Simulation summary

Compound; Space group; System; Theory; Remark; Result
LaY4Al5(101) slab; P4/mmm, #123; 10.6 Å thick layer; hybrid DFT (HSE06); -; electronic density of states near the Fermi level (within about 0.2 eV) 0.487 states/eV per atom
BaAu2Ga2; I4/mmm, #139; -; MGGAC; -; electronic density of states near the Fermi level (within about 0.2 eV) 0.538 states/eV per atom
Pd4AuCu; -; (110) film, about 12 Å thick; DFT (PBEsol); -; electronic density of states near the Fermi level (within about 0.2 eV) 1.388 states/eV per atom
FeCo3Pt(010) slab; P21/m, #11; 7.2 Å thick layer; DFT (r2SCAN); -; "electronic density of states near the Fermi level (within about 0.2 eV) 0.777 states/eV per atom; spin polarisation of the electronic states near the Fermi level -57.78 %; maximum local spin moment 3.198 μB"
Ti3IrRh2(101) slab; P4/mmm, #123; 8.4 Å thick layer; DFT (PBEsol); -; electronic density of states near the Fermi level (within about 0.2 eV) 0.770 states/eV per atom
PtSi; -; (101) film, about 8 Å thick, with Ni for the outermost Pt; optB86b-vdW; -; electronic density of states near the Fermi level (within about 0.2 eV) 0.317 states/eV per atom
Ag7Cu; Cmmm; (100) surface, 7.8 Å film; DFT (r2SCAN); -; electronic density of states near the Fermi level (within about 0.2 eV) 0.254 states/eV per atom
CrB-type ScSi; Cmcm; -; DFT (PBEsol); -; "electronic density of states near the Fermi level (within about 0.2 eV) 0.521 states/eV per atom; Fermi-surface average of vF 4.299 10⁵ m/s"
BaCuAlSi2; I-4m2; (100) surface, 6.5 Å film; DFT (r2SCAN); doubtful: the average over energy may be far from the value at the Fermi level itself, and can even change the other way; electronic density of states near the Fermi level (within about 0.2 eV) 0.404 states/eV per atom
TaPd5Zn4; P4/mmm, #123; -; vdW-DF2; -; electronic density of states near the Fermi level (within about 0.2 eV) 0.336 states/eV per atom
SrCaCu2P2; P-3m1; -; DFT (r2SCAN); -; electronic density of states near the Fermi level (within about 0.2 eV) 0.092 states/eV per atom
Au8Zn2Sn(100) slab; C2/m, #12; 7.1 Å thick layer; DFT (r2SCAN); -; electronic density of states near the Fermi level (within about 0.2 eV) 0.274 states/eV per atom
Ta2RuN3; P-62m, #189; -; mBEEF; -; electronic density of states near the Fermi level (within about 0.2 eV) 0.336 states/eV per atom
YZr2Zn(110) slab; P4mm, #99; 4.6 Å thick layer; DFT (PBEsol); -; electronic density of states near the Fermi level (within about 0.2 eV) 1.170 states/eV per atom
Ta2WMo6; C2/m; (110) surface, 8.4 Å film; DFT (PBEsol); -; electronic density of states near the Fermi level (within about 0.2 eV) 0.856 states/eV per atom
Pt2Sn(100) slab; I4/mmm, #139; 7.8 Å thick layer; hybrid DFT (HSE06); -; electronic density of states near the Fermi level (within about 0.2 eV) 0.465 states/eV per atom